{"compound": "Ba₃MnAg₁₀", "space_group": "No. 71", "method": "DFT-PBE", "magnetic moment [Bohr magnetons per atom]": 0.0}
{"compound": "NaCrSe₂", "space_group": "No. 166", "method": "DFT-r2SCAN", "maximum local spin moment [μ_B]": 3.181, "measured": "ordered moment = 2.36 μB (for Cr, powder neutron diffraction)"}
{"compound": "CaTiO₂S", "space_group": "No. 123", "method": "DFT-PBE", "cell volume per atom [Å^3/atom]": 15}
{"compound": "wurtzite cadmium selenide", "system": "+1.5% biaxial strain in the (0001) plane, other dimensions held", "method": "DFT-PBEsol", "computed electronic band gap [eV]": 0.5, "measured": "unstrained CdSe (P63mc): band gap = 1.8 eV (295 K)"}